Computed values

Q: What does r²SCAN+rVV10 give for a cluster of 4 Co atoms on Si(111) with each top Si atom bonded to one CH₃ (lowest-energy 2D structure, lying flat) (remark: may include a change of the surface itself; an atom lies within the surface; the lowest form lies wholly beneath the top layer; its magnetic state differs between methods; the flat form isn't level)?
A: The minimum distance to surface Si atoms is 2.24 Å, the sum of the Bader charges of the cluster atoms is -1.01 e and the adhesion energy of the cluster to the support, without cluster relaxation energy (positive = attractive) is 10.92 eV.